monoclinic C13H14O7 (C2/c, monoclinic) by r2SCAN+rVV10 shifted to the HSE06 gap -> index of refraction at 589 nm along a principal axis tilted 32° from a 1.53, refractive index nb at 589 nm 2.00, n at 589 nm along the indicatrix axis 40° from the crystallographic c axis 2.28
hexagonal Y3Ni2CuAl3 (P-62m, hexagonal) by r2SCAN -> atomic volume 18.3 Å³/atom
monoclinic Sr3RhZn3 (C2/m, monoclinic) by r2SCAN -> Sr 4d projected DOS at the Fermi level (states/eV per Sr atom) 0.72, Rh 4d projected DOS at the Fermi level (states/eV per Rh atom) 0.43, Zn 3d projected DOS at the Fermi level (states/eV per Zn atom) 0.007
monoclinic Ni4RhCu3 (P2/c, monoclinic) by r2SCAN -> Ni 3d projected DOS at the Fermi level (states/eV per Ni atom) 1.09, Rh 4d projected DOS at the Fermi level (states/eV per Rh atom) 0.96, Cu 3d projected DOS at the Fermi level (states/eV per Cu atom) 0.21